According to DFT (r2SCAN), Mn at infinite dilution in Y$_{7}$Rh$_{3}$ (P6$_{3}$mc) (remark: it replaces Y; with a chemical potential of -0.11 eV for the replaced atom) has a solution enthalpy referenced to the pure solute element of 0.60 eV. At the DFT (r2SCAN) level, a dilute Hf solute on Nb's site in NbN (Fm-3m) (remark: with a chemical potential of -0.69 eV for the replaced atom) shows a solution enthalpy referenced to the pure solute element of -2.46 eV. According to DFT (r2SCAN), Cr at infinite dilution in Mo$_{15}$S$_{19}$ (P6$_{3}$/m) (remark: it replaces Mo; with a chemical potential of 0.0 eV for the replaced atom) has a solution enthalpy referenced to the pure solute element of -0.10 eV. At the DFT (r2SCAN) level, Ir at infinite dilution in alpha-WB (I4$_{1}$/amd) (remark: it replaces W; with a chemical potential of -0.41 eV for the replaced atom) shows a solution enthalpy referenced to the pure solute element of 1.18 eV. According to DFT (r2SCAN), Ag at infinite dilution in Al (remark: it replaces Al) has a solution enthalpy referenced to the pure solute element of 0.23 eV, a dissolution energy at saturation of 0.31 eV, a ΔV on adding the solute of 1.8 Å³ per solute atom and a vacancy–solute binding energy at the most strongly binding neighbor site of 0.11 eV. At the DFT (r2SCAN) level, a dilute Au solute in AuCu3-type YTl3 (Pm-3m) (remark: it replaces Tl; with a chemical potential of -0.07 eV for the replaced atom) shows a solution enthalpy referenced to the pure solute element of -0.32 eV. At the DFT (r2SCAN) level, Cu at infinite dilution in Fe3C-type Pd$_{3}$Si (remark: it replaces Si; with a chemical potential of -2.33 eV for the replaced atom) shows a solution enthalpy referenced to the pure solute element of 0.16 eV. At the DFT (r2SCAN) level, Ru at infinite dilution in Co$_{2}$B (I4/mcm) (remark: it replaces Co; with a chemical potential of 0.0 eV for the replaced atom) shows a solution enthalpy referenced to the pure solute element of 0.51 eV. According to DFT (r2SCAN), Al at infinite dilution in CoPd (Cmcm) (remark: it replaces Co; with a chemical potential of 0.0 eV for the replaced atom) has a solution enthalpy referenced to the pure solute element of -1.68 eV. According to DFT (r2SCAN), dilute boron substituting for germanium in YNi$_{2}$Ge$_{2}$ (I4/mmm) (remark: with a chemical potential of -0.95 eV for the replaced atom) has a solution enthalpy referenced to the pure solute element of -0.15 eV. At the DFT (r2SCAN) level, Zn at infinite dilution in fct FePt (remark: it replaces Fe; with a chemical potential of -0.43 eV for the replaced atom) shows a solution enthalpy referenced to the pure solute element of -0.86 eV. At the DFT (r2SCAN) level, In at infinite dilution in BaTiCuAs$_{2}$ (I$\bar{4}$m2) (remark: it replaces Ti; with a chemical potential of -1.73 eV for the replaced atom) shows a solution enthalpy referenced to the pure solute element of -0.08 eV.